DFT results

According to r2SCAN+rVV10, 2×2×2 charge-density-wave TiSe2 has a mean Bader atomic volume of titanium of 9.5 Å³ and a mean Bader atomic volume of selenium of 28.4 Å³.